r2SCAN on r2SCAN+rVV10 geometries gives an O atom (bonded to Ru) of intact adsorbed RuO4 on pristine In$_{0.5}$Ga$_{0.5}$As(110) (coverage 0.69 per nm²) (remark: the alloy is an ordered stand-in; a bond of the surface opens; less sure, as electrons probably drifted into a level that the hole pulls down) a Bader charge of O (with the core hole, counting its charge) of -0.43 e and an adsorbate's gain of Bader electrons with the core hole (which overstates the charge transfer) of 0.73.
r2SCAN on r2SCAN+rVV10 geometries predicts that a surface O atom (bonded to 3 Hf, and to Ti of the adsorbate; 1.1 Å below the adsorbate-free surface's top heavy atom) beside the adsorbed product of the step O-H* + O-Ti(OiPr)3* → (O)2Ti(OiPr)2* + iPrOH (earlier: Ti(OiPr)4 binds at O-H and loses OiPr as iPrOH) on hydroxylated monoclinic HfO2(-111), with 2.3 terminal OH and 2.3 bridging OH per nm² (coverage 0.76 per nm²) (remark: the product may have lower forms) has a Bader charge of O (ground state) of -1.34 e and a Bader charge of O (with the core hole, counting its charge) of -0.82 e.
r2SCAN gives Mg incorporated on the Si sublattice paired with an interstitial Cu atom (Mg$_{Si}$–Cu$_{i}$) in low quartz (silicon(IV) oxide) (charge -1, atom: O with 1 Si at 1.58 Å, 1 Mg at 1.95 Å and 1 Cu at 1.98 Å, 2.0 Å from the defect) a Bader charge of O (ground state) of -1.55 e and a change in the Bader charge of O (from the perfect crystal) of 0.08 e.
r2SCAN on r2SCAN+rVV10 geometries gives a surface O atom (bonded to 2 Zr, and to Si of the adsorbate; 0.1 Å above the adsorbate-free surface's top heavy atom) beside reacted SiMe2Cl2 (split into C2H6ClSi (on O and Zr) and Cl (on Zr)) on bare monoclinic ZrO2(-111) (coverage 0.75 per nm²) (remark: other products may be lower) a Bader charge of O (ground state) of -1.51 e and a Bader charge of O (with the core hole, counting its charge) of -0.90 e.
r2SCAN on r2SCAN+rVV10 geometries gives a surface O atom (bonded to H and 3 Mg, and to Ga of the adsorbate; donating 2 H bonds to O; 0.3 Å above the adsorbate-free surface's top heavy atom) beside intact adsorbed GaMe3 on hydroxylated MgO(111) surface with 13.1 bridging OH groups per nm² (coverage 1.09 per nm²) a Bader charge of O (ground state) of -1.44 e and a Bader charge of O (with the core hole, counting its charge) of -0.91 e.
r2SCAN on r2SCAN+rVV10 geometries predicts that a surface O atom (bonded to H and Al; accepting an H bond from O, donating an H bond to Cl; 0.1 Å below the adsorbate-free surface's top heavy atom) beside reacted SiH2Cl2 (split into ClH2Si (on O) and Cl (with no bond to the surface)) on AlN(0001) surface with 3/4 of the topmost Al atoms terminated by OH and the remaining 1/4 by H$_{2}$O (coverage 1.00 per nm²) (remark: the slab has an unscreened polarization field; the surface is metastable, as it has a lower form; other products may be lower) has a Bader charge of O (ground state) of -1.45 e and a Bader charge of O (with the core hole, counting its charge) of -0.92 e.
r2SCAN on r2SCAN+rVV10 geometries predicts that a surface O atom (bonded to H and La, and to Al of the adsorbate; donating an H bond to O; 0.4 Å above the adsorbate-free surface's top heavy atom) beside the adsorbed product of the step O-H* + O-AlEt2* → (O)2AlEt* + C2H6 (earlier: AlEt3 monomer binds at O-H and loses Et as C2H6) on hydroxylated hexagonal La$_{2}$O$_{3}$(0001) (10.0 OH/nm²) (coverage 0.83 per nm²) (remark: one of several forms of this termination; the surface is metastable, as it has a lower form; the product may have lower forms; a little less sure, as it converged slowly) has a Bader charge of O (with the core hole, counting its charge) of -0.90 e.
r2SCAN on r2SCAN+rVV10 geometries gives a surface O atom (bonded to O and 2 Zn; 2.2 Å below the adsorbate-free surface's top heavy atom; one of 2 alike) beside reacted F2 (split into 2 × F (on Zn)) on fluorinated wurtzite-phase ZnO(10-10) carrying 11.9 F/nm² (coverage 0.75 per nm²) (remark: the surface is metastable, as it has a lower form; other products may be lower; less sure, as electrons probably drifted into a level that the hole pulls down) a Bader charge of O (with the core hole, counting its charge) of -0.41 e.
r2SCAN on r2SCAN+rVV10 geometries predicts that a surface O atom (bonded to 3 Y, and to C of the adsorbate; 0.3 Å below the adsorbate-free surface's top heavy atom) beside intact adsorbed HCOOH on bare (111) surface of cubic bixbyite Y$_{2}$O$_{3}$ (coverage 0.52 per nm²) (remark: at best metastable, as a reacted form is lower) has a Bader charge of O (ground state) of -1.33 e and a Bader charge of O (with the core hole, counting its charge) of -0.78 e.
r2SCAN on r2SCAN+rVV10 geometries gives an O atom (in OH; bonded to H, and to Ti of the surface) of the adsorbed product of the step H2O → OH* + H* (H2O dissociates at a bond to H) on pristine TiN(100) (coverage 0.86 per nm²) (remark: the product may have lower forms) a Bader charge of O (ground state) of -1.21 e, a Bader charge of O (with the core hole, counting its charge) of -0.79 e and an adsorbate's gain of Bader electrons with the core hole (which overstates the charge transfer) of 0.45.
r2SCAN predicts that Au incorporated on the Ti sublattice (Au$_{Ti}$) in rutile (titanium(IV) oxide) (charge +1) has a Bader charge of O (mean over 6 atoms 2.0 Å from the defect's centre) of -1.00 e, a Bader charge of Ti (mean over 2 atoms 3.0 Å from the defect's centre) of 2.35 e, a Bader charge of O (mean over 4 atoms 3.5 Å from the defect's centre) of -1.16 e, a Bader charge of O (mean over 3 atoms 3.6 Å from the defect's centre) of -1.16 e and a Bader charge of O (mean over 2 atoms 4.1 Å from the defect's centre) of -1.17 e.
r2SCAN on r2SCAN+rVV10 geometries predicts that an O atom (in C4H10AlO4; bonded to O and C) of the adsorbed product of the step O-AlMe(OiPr)* + O3 → O-AlMe(OCMe2-OOOH)* (earlier: AlMe2(OiPr) monomer binds at O-H and loses Me as CH4) on hydroxylated α-Al2O3(0001), with 15.3 bridging OH per nm² (coverage 0.73 per nm²) (remark: the product may have lower forms; less sure, as electrons probably drifted into a level that the hole pulls down) has a Bader charge of O (with the core hole, counting its charge) of -0.28 e and an adsorbate's gain of Bader electrons with the core hole (which overstates the charge transfer) of 0.10.
r2SCAN on r2SCAN+rVV10 geometries gives an O atom (in C2H6GaO; bonded to H and Ga; accepting an H bond from O) of the adsorbed product of the step O-GaEt2* + H2O → O-GaEt(OH)* + C2H6 (earlier: GaEt3 binds at O-H and loses Et as C2H6) on hydroxylated bixbyite In2O3(111), with 3.4 bridging OH per nm² (coverage 0.56 per nm²) (remark: the product may have lower forms) a Bader charge of O (ground state) of -1.33 e, a Bader charge of O (with the core hole, counting its charge) of -0.80 e and an adsorbate's gain of Bader electrons with the core hole (which overstates the charge transfer) of 0.18.
r2SCAN predicts that O incorporated on the F sublattice paired with Y incorporated on the Ca sublattice (O$_{F}$–Y$_{Ca}$) in fluorite calcium difluoride (charge 0, atom: O with 1 Y at 2.09 Å and 3 Ca at 2.30 Å, part of the defect) has a Bader charge of O (ground state) of -1.42 e.
r2SCAN on r2SCAN+rVV10 geometries predicts that an O atom (in C5MoO5; bonded to C; one of 5 alike) of reacted Mo(CO)6 (split into C5MoO5 (on O) and CO (on W)) on W(110), with half a layer of O in threefold hollows (2×1) (coverage 0.88 per nm²) (remark: other products may be lower) has a Bader charge of O (ground state) of -1.15 e, a Bader charge of O (with the core hole, counting its charge) of -0.73 e, an adsorbate's gain of Bader electrons with the core hole (which overstates the charge transfer) of 0.66 and a range of the initial-state O 1s shifts over the like atoms (highest less lowest) of 0.72 eV.
r2SCAN on r2SCAN+rVV10 geometries gives an O atom (bonded to O, and to P of the surface) of intact adsorbed O2 on bare InP(110) (coverage 0.68 per nm²) (remark: a bond of the surface opens; less sure, as electrons probably drifted into a level that the hole pulls down) a Bader charge of O (with the core hole, counting its charge) of -0.56 e and an adsorbate's gain of Bader electrons with the core hole (which overstates the charge transfer) of 0.65.
r2SCAN gives an O atom (bonded to 4 Hf at 2.09 to 2.21 Å; 2.6 Å from the defect's centre; 4.0 Å into the monoclinic HfO2(010) from the electrode's outer plane) at interstitial O (1.5 Å outside the electrode's outer plane) in a stack of monoclinic HfO2(010) between Mo(110) electrodes (remark: one small model of the interface) a Bader charge of O (ground state) of -1.38 e and a gain of electrons on the atom with a core hole (in the bands within about 1 eV of the Fermi level) of 0.00.
r2SCAN on r2SCAN+rVV10 geometries gives an O atom (in C4H11O3P; bonded to H and P; donating an H bond to Cl; one of 2 alike) of reacted BuPO3H2 (bonded to the surface, from which Cl came loose) on Si(100)-(2×1) with two Cl atoms per dimer, one at each end (coverage 0.42 per nm²) (remark: other products may be lower) a Bader charge of O (ground state) of -1.46 e, a Bader charge of O (with the core hole, counting its charge) of -0.87 e, an adsorbate's gain of Bader electrons with the core hole (which overstates the charge transfer) of 0.21 and a range of the initial-state O 1s shifts over the like atoms (highest less lowest) of 0.12 eV.
r2SCAN on r2SCAN+rVV10 geometries predicts that a surface O atom (bonded to Ta, and to Zr of the adsorbate; 1.0 Å below the adsorbate-free surface's top heavy atom) beside the adsorbed product of the step O-Zr(C5H5)(NMe2)2* + H2O → O-Zr(C5H5)(NMe2)(OH)* + HNMe2 (earlier: ZrCp(NMe2)3 binds at O-H and loses NMe2 as HNMe2) on Ta$_{2}$O$_{5}$ (amorphous, 4.7 surface OH per nm²) (coverage 0.79 per nm²) (remark: one small patch, and a learned potential made the glass; the surface is metastable, as it has a lower form; the product may have lower forms) has a Bader charge of O (ground state) of -1.21 e and a Bader charge of O (with the core hole, counting its charge) of -0.74 e.
r2SCAN predicts that Al incorporated on the Ga sublattice paired with Ti incorporated on the Ga sublattice (Al$_{Ga}$–Ti$_{Ga}$) in monoclinic gallium sesquioxide (charge +1, on the Ga site with 6 O at 1.94 to 2.07 Å) has a Bader charge of O (one atom 3.2 Å from the defect's centre, the lower in value of 2 sorts there) of -1.40 e, a Bader charge of O (one atom 3.2 Å from the defect's centre, the higher in value of 2 sorts there) of -1.23 e, a Bader charge of O (one atom 3.3 Å from the defect's centre, the lower in value of 2 sorts there) of -1.39 e, a Bader charge of O (one atom 3.3 Å from the defect's centre, the higher in value of 2 sorts there) of -1.30 e, a Bader charge of Ga (one atom 4.1 Å from the defect's centre) of 2.00 e and a Bader charge of Ga (one atom 4.3 Å from the defect's centre) of 1.92 e.
r2SCAN gives Sr incorporated on the Hf sublattice paired with Ti incorporated on the Hf sublattice (Sr$_{Hf}$–Ti$_{Hf}$) in ordered Hf$_{0.5}$Zr$_{0.5}$O$_{2}$ [Pc, No. 7] (polar orthorhombic phase, Hf and Zr in alternate (001) planes, charge -2) a Bader charge of O (one atom 4.2 Å from the defect's centre) of -1.33 e.
r2SCAN on r2SCAN+rVV10 geometries gives an O atom (in CO; bonded to C) of reacted W(CO)6 (split into C5O5W (on Pd) and CO (on Pd)) on bare Pd(111) (coverage 0.95 per nm²) (remark: other products may be lower) a Bader charge of O (ground state) of -1.09 e, a Bader charge of O (with the core hole, counting its charge) of -0.71 e and an adsorbate's gain of Bader electrons with the core hole (which overstates the charge transfer) of 0.91.
r2SCAN predicts that an extra O atom in amorphous Ti42C17N41 (in one cell, at the most stable site, with nearby atoms Ti 1.98, Ti 2.10, Ti 2.13, Ti 2.14 Å away) (remark: a most stable site has a host atom moved to another place, and a lower one may have been missed; a learned potential made the glass) has a Bader charge of O of -1.30 e, a rough partial volume of O of -0.3 Å³ and a largest displacement of a host atom (one of N) of 1.95 Å.